First-principles data

Q: What does rev-vdW-DF2 give for the reaction Cu(cyclo[CH2CH2CHCHCH2CHCHCH])(hfac)* → Cu(hfac)* + cyclo[CH2CH2CHCHCH2CHCHCH]* on Al-terminated θ-CuAl2(001) (hfac: hexafluoroacetylacetonate) (remark: the saddle has no imaginary mode on a rigid slab; further bonds break past the saddle)?
A: The length of the breaking Cu-C bond in the transition state is 3.55 Å, the net charge on the adsorbate at the saddle point (Bader partitioning) is -3.79 e and the ΔE_ZPE‡ for the forward reaction is -0.03 eV.